Simulation summary

| Formula | System | Theory | Remark | ¹⁷O quadrupolar coupling constant C_Q [MHz] |
|---|---|---|---|---|
| a-InGaZnO₄ (low density, 5.53 g/cc) | O atom (bonded to 1 In, 1 Ga and 2 Zn; 2.96 Å from the defect) at an O vacancy holding one H (charge -1; as H on metal; the missing O was bonded to 1 Ga and 3 Zn; nearest metals Zn at 2.0 Å, Ga at 2.2 Å, Zn at 2.5 Å, Zn at 2.5 Å and Zn at 2.7 Å) | HSE06 on r2SCAN geometries | such values missed their lab check; a learned potential made the glass; it may ionize in a larger cell; metals trap two of the electrons, and in HSE06 such forms are almost never as stable as charge +1 | 2.57 |